First-principles data

crystal & space group & functional & B$_0$ [GPa] \\
\hline
Ti$_2$Ir & #139 & GGA-PBEsol & 197 \\
KRb5Br6 & Cm, no. 8 & PET-OMAD-S+D3(BJ) (machine-learned potential) & 17 \\
Sn2Ge11Si3 & Pm & GGA-PBEsol & 67 \\
RhCo$_2$ & #129 & SevenNet-l3i5 (machine-learned potential) & 253 \\
Be$_2$Ge$_2$PSbAs$_2$ & #5 & MACE-MPA-0+D3(BJ) (machine-learned potential) & 79 \\
Y2Pt2Sn & P4/mbm & PET-OMAD-S (machine-learned potential) & 105 \\
YbHCl & P4/nmm & r²SCAN & 49 \\
MnFeIr$_4$Ga$_8$ & #12 & r²SCAN & 167 \\
K2HgCl4 & C2/m & MACE-MPA-0+D3(BJ) (machine-learned potential) & 18 \\
MnFeS$_3$ & #11 & GGA-PBEsol & 68 \\
CsRb2Cr3Se6 & Cm & PET-OMat-S (machine-learned potential) & 42 \\
W$_6$Ni$_7$ & #166 & EAM (force field) & 212 \\